First-principles data

formula, system, functional, remark, peak value of the total electron ionisation cross-section Q_ion [Å²]
gaseous Se(vinyl), name: vinylselenium, binary-encounter-Bethe (BEB) theory on G0W0 levels//ωB97X-D3(BJ), this method missed its lab check, 9.75